Crystal, Case, Theory, Remark, Result
"attack of aqueous OH⁻, accompanied by N(CH3)4⁺, that breaks the Ge–Ge bond of the Ge cluster model GeH(OH)2-GeH3", "microsolvated by 3 additional H2O, c(preassociated etchant) = 1 mol/L, associative path", PBE0-D3(BJ)/SMD//B3LYP-D4, this method missed its lab check, "G(reactant complex) − G(separated reactants) at 25 °C 2.0 kJ/mol; free energy of TS1 with respect to the isolated reactants at 25 °C (Ge–O formation with 2 H transfers) 34.6 kJ/mol; Gibbs free energy of the first intermediate (adduct) relative to the separated reactants at 25 °C 20.9 kJ/mol; Gibbs energy change from the separated reactants to transition state 2 (Ge–Ge bond scission) at 25 °C 57.0 kJ/mol; relative Gibbs energy ΔG of INT2 (bond cleaved, incoming group bound to the central atom, 25 °C, separated reactants as zero) 43.8 kJ/mol; ΔG‡ for H transfer via TS3 measured from the separated reactants at 25 °C 63.1 kJ/mol"
aqueous cleavage of the Si-O bond of Si(OH)3-OB(OH)3⁻ (a cluster model of borosilicate glass) by HO2⁻ (keeping its O-O bond), "extra explicit waters: 3, etchant: 1 M, mechanism: associative", LC-ωPBE-D3(BJ)/SMD//B3LYP-D4, this method missed its lab check; continuum solvation is poor at so high a charge, "G(reactant complex) − G(separated reactants) at 25 °C 4.2 kJ/mol; ΔG of TS1 for Si-O bond formation at 25 °C with respect to the separate reactants 44.1 kJ/mol; ΔG(INT) vs. separated reactants (adduct, 25 °C) 31.3 kJ/mol; ΔG‡ of TS2 (Si–O scission with 2 H transfers, 25 °C) measured from the separated reactants 66.7 kJ/mol; free energy of the product complex with respect to the isolated reactants at 25 °C 21.1 kJ/mol"
the aqueous cleavage of the Hf-O bond of Hf(OH)3-OHf(OH)3 (a cluster model of HfO2) by HF, "no further explicit waters, etchant at 1 mol/L, a path on which the metal first binds the new group", r²SCAN-D4/SMD//B3LYP-D4, "this method missed its lab check; includes the metal's uptake of water; the metal may hold too few waters; forms with a further bridge, which can be much lower, were left out", "G(reactant complex) − G(separated reactants) at 25 °C -23.2 kJ/mol; first transition-state free energy with respect to infinitely separated reactants (hafnium–fluorine bond formation and hydrogen transfer, 25 °C) -16.7 kJ/mol; Gibbs free energy at 25 °C of intermediate Int1 (after the metal binds a new ligand other than water, before bond cleavage) referenced to the infinitely separated reactants -88.3 kJ/mol; ΔG‡(TS2, H transfer) measured from the separated reactants at 25 °C -29.0 kJ/mol; ΔG(IM2) relative to isolated reactants (bond unbroken, new metal-bound group other than H₂O, T = 25 °C) -68.5 kJ/mol; free energy of the product complex with respect to the isolated reactants at 25 °C -28.2 kJ/mol"
Si-N cleavage reaction in the SiN_x wet etch by aqueous HF (model cluster Si(NH2)3-NH2), "extra explicit waters: 6, etchant: 1 M, mechanism: associative", r²SCAN-D4/SMD//B3LYP-D4, this method missed its lab check, "G(reactant complex) − G(separated reactants) at 25 °C -18.7 kJ/mol; ΔG of TS1 for Si-F bond formation at 25 °C with respect to the separate reactants 6.5 kJ/mol; ΔG(INT) vs. separated reactants (adduct, 25 °C) -52.5 kJ/mol; G_rel(TS2) at 25 °C (Si–N bond rupture, isolated reactants = 0) -28.6 kJ/mol; free energy of the product complex with respect to the isolated reactants at 25 °C -108.4 kJ/mol"
aqueous Si-Ge scission with F⁻ as the etching species (SiH2(GeH3)-GeH3 cluster for SiGe), "extra explicit waters: 4, etchant: 1 M, mechanism: associative", r²SCAN-D4/SMD//B3LYP-D4, this method missed its lab check, "G(reactant complex) − G(separated reactants) at 25 °C 25.8 kJ/mol; ΔG of TS1 for Si-F bond formation at 25 °C with respect to the separate reactants 53.2 kJ/mol; Gibbs free energy of the first intermediate (adduct) relative to the separated reactants at 25 °C 44.0 kJ/mol; relative Gibbs energy ΔG of INT2 (bond cleaved, incoming group bound to the central atom, 25 °C, separated reactants as zero) 66.7 kJ/mol; G(Int3) − G(separated reactants) at 25 °C (Int3: bond cleaved, new group on the centre) 71.1 kJ/mol; TS4 Gibbs energy ΔG referenced to the separate reactants at 25 °C (transfer of hydrogen) 71.3 kJ/mol"
aqueous Si-F bond hydrolysis in the halogen-etched Si model cluster Si(SiH3)3-F, "without additional explicit water molecules, etchant 1 mol L⁻¹, direct path (no adduct)", PBE0-D3(BJ)/SMD//B3LYP-D4, this method missed its lab check, "G(reactant complex) − G(separated reactants) at 25 °C 17.6 kJ/mol; ΔG_TS vs. isolated reactants (Si–O formation + Si–F scission + H transfer, T = 25 °C) 130.2 kJ/mol; free energy of the product complex with respect to the isolated reactants at 25 °C 30.1 kJ/mol"
"SiHF2-SiH3 + HF + H3O⁺ (aqueous Si–Si cleavage, Si cluster model)", "microsolvated by 3 additional H2O, c(preassociated etchant) = 1 mol/L, associative path", ωB97M-V/SMD//B3LYP-D4, this method missed its lab check, "G(reactant complex) − G(separated reactants) at 25 °C 32.0 kJ/mol; ΔG of TS1 for Si-F bond formation at 25 °C with respect to the separate reactants 36.6 kJ/mol; ΔG(INT) vs. separated reactants (adduct, 25 °C) 36.0 kJ/mol; TS2 free energy referenced to the infinitely separated reactants (Si–Si bond rupture and H transfer, 25 °C) 110.2 kJ/mol; free energy of the product complex with respect to the isolated reactants at 25 °C -94.3 kJ/mol"
"Cd(OH)(H2O)2–SH + H3O⁺(aq) (Cd–S acid hydrolysis, CdS cluster model)", "hydrolysis reaction, 3 additional explicit waters, etchant concentration 1 mol/L", r²SCAN-D4/SMD//B3LYP-D4, this method missed its lab check; includes the metal's uptake of water; the metal may hold too few waters, "G(reactant complex) − G(separated reactants) at 25 °C -48.6 kJ/mol; Gibbs energy of the transition state relative to the separated reactants (2 Cd-O bonds form and Cd-S breaks, 25 °C) 3.6 kJ/mol; free energy of the product complex with respect to the isolated reactants at 25 °C -9.3 kJ/mol"
Si-O bond breaking in the Al silicate model anion SiF3-OAl(OH)3⁻ by H3PO4 in aqueous solution, "extra explicit waters: 3, etchant: 1 M, mechanism: associative", ωB97M-V/C-PCM//B3LYP-D4, "this method missed its lab check; includes the metal's uptake of water; the metal may hold too few waters; forms with a further bridge, which can be much lower, were left out", "G(reactant complex) − G(separated reactants) at 25 °C -21.2 kJ/mol; ΔG of TS1 for Si-O bond formation at 25 °C with respect to the separate reactants 3.7 kJ/mol; Gibbs free energy of the first intermediate (adduct) relative to the separated reactants at 25 °C -6.9 kJ/mol; ΔG of the second intermediate vs. separated reactants (adduct, 25 °C) 15.0 kJ/mol; ΔG(TS3, Si–O formation) vs. separated reactants at 25 °C 8.7 kJ/mol; ΔG(INT3, adduct) vs. separated reactants at 25 °C -15.1 kJ/mol"
aqueous-phase attack of the OH⁻ ion that cleaves the Si–N bond of SiF3-NHSiH3 (a cluster representing silicon nitride), "extra explicit waters: 6, etchant: 1 M, mechanism: associative", PBE0-D3(BJ)/SMD//B3LYP-D4, this method missed its lab check, "G(reactant complex) − G(separated reactants) at 25 °C 7.0 kJ/mol; first transition-state free energy with respect to infinitely separated reactants (silicon–oxygen bond formation and hydrogen transfer, 25 °C) 32.4 kJ/mol; Gibbs free energy of the first intermediate (adduct) relative to the separated reactants at 25 °C -69.3 kJ/mol; ΔG(separated reactants → transition state 2) for forming the Si–O bond at 25 °C -12.2 kJ/mol; ΔG of the second intermediate vs. separated reactants (adduct, 25 °C) -18.5 kJ/mol; free energy of the third transition state (2 hydrogen transfers) relative to the isolated reactants at 25 °C -10.6 kJ/mol"
the aqueous cleavage of the Si-N bond of Si(NHSiH3)(OH)2-NHSiH3 (a cluster model of silicon nitride) by F⁻ with NH4⁺, "3 further explicit waters, etchant at 1 mol/L, its parts already together, associative path", PBE0-D3(BJ)/SMD//B3LYP-D4, this method missed its lab check, "G(reactant complex) − G(separated reactants) at 25 °C 13.6 kJ/mol; ΔG of TS1 for Si-F bond formation at 25 °C with respect to the separate reactants 47.7 kJ/mol; Gibbs free energy of the first intermediate (adduct) relative to the separated reactants at 25 °C 31.2 kJ/mol; ΔG‡(TS2, H transfer) measured from the separated reactants at 25 °C 39.4 kJ/mol; ΔG of the second intermediate vs. separated reactants (adduct, 25 °C) 24.0 kJ/mol; G(TS3, Si-N breaking) − ΣG(isolated reactants) at 25 °C 29.3 kJ/mol"
the aqueous cleavage of the Si-N bond of Si(OSiH3)2(NH2)-NHSiH3 (a cluster model of silicon oxynitride) by HF with HCl, "3 further explicit waters, etchant at 1 mol/L, its parts already together, associative path", ωB97M-V/SMD//B3LYP-D4, this method missed its lab check, "G(reactant complex) − G(separated reactants) at 25 °C -18.7 kJ/mol; first transition-state free energy with respect to infinitely separated reactants (silicon–fluorine bond formation and hydrogen transfer, 25 °C) -6.4 kJ/mol; Gibbs free energy of the first intermediate (adduct) relative to the separated reactants at 25 °C -42.0 kJ/mol; ΔG‡(TS2, H transfer) measured from the separated reactants at 25 °C -40.7 kJ/mol; ΔG of the second intermediate vs. separated reactants (adduct, 25 °C) -56.2 kJ/mol; ΔG(TS3, Si–O formation) vs. separated reactants at 25 °C -46.2 kJ/mol"
water-mediated scission of the Si–O bond in the silicon model cluster Si(SiH3)3–OH in the aqueous phase, "associative route in pure H₂O, 3 explicit waters in addition to the reactants", PBE0-D3(BJ)/SMD//B3LYP-D4, this method missed its lab check, "G(reactant complex) − G(separated reactants) at 25 °C 7.2 kJ/mol; first transition-state free energy with respect to infinitely separated reactants (silicon–oxygen bond formation and hydrogen transfer, 25 °C) 95.1 kJ/mol; ΔG(INT) vs. separated reactants (adduct, 25 °C) 88.9 kJ/mol; ΔG‡ of TS2 (Si–O scission with 2 H transfers, 25 °C) measured from the separated reactants 89.3 kJ/mol; free energy of the product complex with respect to the isolated reactants at 25 °C 7.7 kJ/mol"
Si–C bond oxidation by H2SO5 in aqueous solution for the Si(OSiH3)2(OH)-CH3 cluster model of low-k organosilicate glass, "extra explicit H2O: 3, etchant: 1 M and preassociated, oxidation: multistep", PBE0-D3(BJ)/SMD//B3LYP-D4, this method missed its lab check, "G(reactant complex) − G(separated reactants) at 25 °C 16.6 kJ/mol; first transition-state free energy with respect to infinitely separated reactants (silicon–oxygen bond formation and hydrogen transfer, 25 °C) 80.2 kJ/mol; ΔG(INT) vs. separated reactants (adduct, 25 °C) 78.3 kJ/mol; Gibbs energy of the second transition state relative to the separated reactants (C-O forms, Si-C breaks, O-O breaks and 2 H transfers, 25 °C) 147.7 kJ/mol; free energy of the product complex with respect to the isolated reactants at 25 °C -318.3 kJ/mol"
"hydrolytic cleavage of Si-O in Si(OH)2F-OH facilitated by H3PO4, in water", "extra explicit waters: 3, etchant: 1 M, mechanism: associative", ωB97M-V/SMD//B3LYP-D4, this method missed its lab check, "G(reactant complex) − G(separated reactants) at 25 °C 17.5 kJ/mol; ΔG of TS1 for Si-O bond formation at 25 °C with respect to the separate reactants 35.1 kJ/mol; Gibbs free energy of the first intermediate (adduct) relative to the separated reactants at 25 °C 32.7 kJ/mol; ΔG of the second intermediate vs. separated reactants (adduct, 25 °C) 52.1 kJ/mol; ΔG‡ for H transfer via TS3 measured from the separated reactants at 25 °C 55.9 kJ/mol; ΔG(INT3, adduct) vs. separated reactants at 25 °C 34.7 kJ/mol"
"neutral-water cleavage of the Si-Si bond in SiF3-SiF3, a cluster model for silicon, in the aqueous phase", "associative route in pure H₂O, 3 explicit waters in addition to the reactants", r²SCAN-D4/SMD//B3LYP-D4, this method missed its lab check, "G(reactant complex) − G(separated reactants) at 25 °C -8.9 kJ/mol; Gibbs energy of the first transition state relative to the separated reactants (2 Si-O bonds form, 25 °C) -4.3 kJ/mol; Gibbs free energy of the first intermediate (adduct) relative to the separated reactants at 25 °C -29.6 kJ/mol; ΔG(TS2, Si–O cleavage + H transfer) vs. separated reactants at 25 °C -13.5 kJ/mol; ΔG of the second intermediate vs. separated reactants (adduct, 25 °C) -31.3 kJ/mol; ΔG_TS3 relative to the separated reactants, Si-Si cleavage, 25 °C 28.9 kJ/mol"
H3PO4-mediated Mo–O bond scission in the MoO3 model cluster MoO2(OH)-OMoO2OH in water, "1 M etchant, 4 more waters treated explicitly, bond from the metal to the incoming group forms first", PBE0-D3(BJ)/SMD//B3LYP-D4, "this method missed its lab check; includes the metal's uptake of water; the metal may hold too few waters; forms with a further bridge, which can be much lower, were left out", "G(reactant complex) − G(separated reactants) at 25 °C -20.3 kJ/mol; ΔG of TS1 for Mo-O bond formation at 25 °C with respect to the separate reactants -10.7 kJ/mol; Gibbs free energy at 25 °C of intermediate Int1 (after the metal binds a new ligand other than water, before bond cleavage) referenced to the infinitely separated reactants -18.7 kJ/mol; ΔG‡(TS2, H transfer) measured from the separated reactants at 25 °C 11.2 kJ/mol; ΔG(IM2) relative to isolated reactants (bond unbroken, new metal-bound group other than H₂O, T = 25 °C) 3.7 kJ/mol; G(TS3, Mo-O breaking) − ΣG(isolated reactants) at 25 °C 19.2 kJ/mol"
"breaking by F⁻ in the presence of NH4⁺, in water, of the Si-Si bond of an edge Si(OH)F-Si on a ten-atom silicon cage capped with H (a (100)-face cluster model of silicon)", "microsolvated by 3 additional H2O, c(preassociated etchant) = 1 mol/L, associative path", ωB97M-V/SMD//B3LYP-D4, this method missed its lab check, "G(reactant complex) − G(separated reactants) at 25 °C 15.1 kJ/mol; Gibbs free energy of the first intermediate (adduct) relative to the separated reactants at 25 °C -3.4 kJ/mol; Gibbs energy change from the separated reactants to transition state 2 (Si–Si bond scission) at 25 °C 21.7 kJ/mol; relative Gibbs energy ΔG of INT2 (bond cleaved, incoming group bound to the central atom, 25 °C, separated reactants as zero) 18.9 kJ/mol; ΔG‡ for H transfer via TS3 measured from the separated reactants at 25 °C 20.2 kJ/mol; free energy of the product complex with respect to the isolated reactants at 25 °C -75.5 kJ/mol"
aqueous wet-etch step in which two HF together break the Si-O bond of the SiO2 model Si(OH)F2-OSi(OH)3, "microsolvated by 3 additional H2O, c(preassociated etchant) = 1 mol/L, associative path", ωB97M-V/C-PCM//B3LYP-D4, this method missed its lab check, "G(reactant complex) − G(separated reactants) at 25 °C 20.9 kJ/mol; ΔG of TS1 for Si-F bond formation at 25 °C with respect to the separate reactants 41.4 kJ/mol; Gibbs free energy of the first intermediate (adduct) relative to the separated reactants at 25 °C 18.4 kJ/mol; free energy of the second transition state (3 hydrogen transfers) with respect to the isolated reactants at 25 °C 23.3 kJ/mol; ΔG of the second intermediate vs. separated reactants (adduct, 25 °C) 13.8 kJ/mol; ΔG(25 °C) for separated reactants → TS3 (H transfer accompanying Si–F formation) 35.0 kJ/mol"
"aqueous scission of the Si-Si bond in Si(OH)2-Si by OH⁻ together with N(CH3)4⁺ on the edge of a 10-atom silicon cage terminated with H, a cluster model of Si (100)", "microsolvated by 3 additional H2O, c(preassociated etchant) = 1 mol/L, associative path", r²SCAN-D4/SMD//B3LYP-D4, this method missed its lab check, "G(reactant complex) − G(separated reactants) at 25 °C -28.2 kJ/mol; ΔG of TS1 for Si-O bond formation at 25 °C with respect to the separate reactants 31.3 kJ/mol; Gibbs free energy of the first intermediate (adduct) relative to the separated reactants at 25 °C -1.1 kJ/mol; relative Gibbs energy ΔG of INT2 (bond cleaved, incoming group bound to the central atom, 25 °C, separated reactants as zero) -42.2 kJ/mol; ΔG‡ for H transfer via TS3 measured from the separated reactants at 25 °C -44.5 kJ/mol; free energy of the product complex with respect to the isolated reactants at 25 °C -100.2 kJ/mol"
"TaO(OH)2–OTaO(OH)2 + H3O⁺(aq) (Ta–O acid hydrolysis, Ta2O5 cluster model)", "hydrolysis reaction, 4 additional explicit waters, etchant concentration 1 mol/L", LC-ωPBE-D3(BJ)/SMD//B3LYP-D4, "this method missed its lab check; includes the metal's uptake of water; the metal may hold too few waters; forms with a further bridge, which can be much lower, were left out", G(reactant complex) − G(separated reactants) at 25 °C -117.8 kJ/mol; Gibbs energy of the activated complex for tantalum–oxygen bond rupture minus that of the isolated reactants at 25 °C -53.1 kJ/mol; free energy of the product complex with respect to the isolated reactants at 25 °C -82.0 kJ/mol
"attack of aqueous F⁻, accompanied by NH4⁺, that breaks the Si–Si bond of the Si cluster model SiH2F-SiH3", "microsolvated by 3 additional H2O, c(preassociated etchant) = 1 mol/L, associative path", LC-ωPBE-D3(BJ)/SMD//B3LYP-D4, this method missed its lab check, "G(reactant complex) − G(separated reactants) at 25 °C 23.9 kJ/mol; Gibbs free energy of the first intermediate (adduct) relative to the separated reactants at 25 °C 0.7 kJ/mol; Gibbs energy of the second transition state relative to the separated reactants (Si-O forms and Si-Si breaks, 25 °C) 80.6 kJ/mol; relative Gibbs energy ΔG of INT2 (bond cleaved, incoming group bound to the central atom, 25 °C, separated reactants as zero) 68.9 kJ/mol; free energy of the third transition state (2 hydrogen transfers) relative to the isolated reactants at 25 °C 74.2 kJ/mol; free energy of the product complex with respect to the isolated reactants at 25 °C -94.8 kJ/mol"
aqueous cleavage of the Si-O bond of Si(C(CH3)3)(CH3)2-OSiH3 (a cluster model of a silylated oxide or low-k film) by F⁻, "extra explicit waters: 3, etchant: 1 M, mechanism: associative", LC-ωPBE-D3(BJ)/SMD//B3LYP-D4, this method missed its lab check, "G(reactant complex) − G(separated reactants) at 25 °C 36.5 kJ/mol; ΔG of TS1 for Si-F bond formation at 25 °C with respect to the separate reactants 109.7 kJ/mol; ΔG(INT) vs. separated reactants (adduct, 25 °C) 109.8 kJ/mol; G_rel(TS2) at 25 °C (Si–O bond rupture, isolated reactants = 0) 121.7 kJ/mol; free energy of the product complex with respect to the isolated reactants at 25 °C 63.2 kJ/mol"
the aqueous oxidation of the Si-H bond of Si(OSiH3)(SiH3)2-H (a cluster model of silicon's native oxide) by ClO⁻, "3 further explicit waters, etchant at 1 mol/L, multistep oxidation", ωB97M-V/C-PCM//B3LYP-D4, this method missed its lab check, "G(reactant complex) − G(separated reactants) at 25 °C 24.4 kJ/mol; ΔG(INT) vs. separated reactants (adduct, 25 °C) 16.9 kJ/mol; Gibbs energy of the second transition state relative to the separated reactants, H–O forms, Si–H breaks and O–Cl breaks, 25 °C 61.9 kJ/mol; free energy of the product complex with respect to the isolated reactants at 25 °C -395.2 kJ/mol"